HfSTe (P-6m2, #187); v2-sregTM; density of states within about 0.2 eV of the Fermi level 0.415 states/eV per atom
MgZn5S3Se3 (P3m1, #156), +1.2% biaxial strain in the (0001) plane; r2SCAN; lattice constant a 3.984 Å; lattice constant c 19.24 Å; density 4.296 g/cm³; mean distance to the nearest neighbour 2.385 Å; shortest distance from Mg to its first shell of neighbours 2.433 Å; longest distance from Mg to its first shell of neighbours 2.587 Å
Ba2SrTi3O9 (P3m1, #156); OFR2 (remark: doubtful); hole mass (harmonic mean over directions) 1.195 m_e
KNa2Au3P2 (R-3m, #166); PBEsol; volume 22.8 Å³/atom
CsKRbBiF6 (R3); r2SCAN; energy of formation -2.84 eV/atom
Mg4ZnSe5 (R3m, #160), on the lattice of Mg4ZnS5; HSE06 (remark: without LO-TO splitting); top optical phonon 394 cm-1
Mg3Pd2Cu (P4/mmm); PBEsol; elastic constant C33 106.4 GPa; elastic constant C44 67.33 GPa; Drude plasma energy (mean over directions) 6.922 eV; Drude plasma energy (along c) 7.221 eV; resistivity times mean free path, ρλ (mean over directions) 9.786 10⁻¹⁶ Ω m²; resistivity times mean free path, ρλ (in the basal plane) 9.538 10⁻¹⁶ Ω m²
Cr2NiPt5 (I4/mmm, #139); PBEsol; energy of mixing from CrPt3 and CrNi3 in the Pm-3m structure -10.4 meV/atom; Poisson's ratio (Hill average) 0.294; longitudinal speed of sound in a polycrystal 4.941 km/s; transverse speed of sound in a polycrystal 2.671 km/s; elastic Debye temperature 369.3 K